Simulation summary

defect complex of an oxygen vacancy and an added nitrogen atom near the a-Al2O3/a-SiO2 heterointerface, depth in a-Al2O3 = 1.2 Å, relative to interface 1 by HISS (remark: one site in one model; shallow levels aren't counted; includes a wider rearrangement of the stack) → q(EF = E_VBM), a-Al2O3 3 e, stable defect charge for the Fermi level at the bottom of the conduction band of amorphous Al2O3 -1 e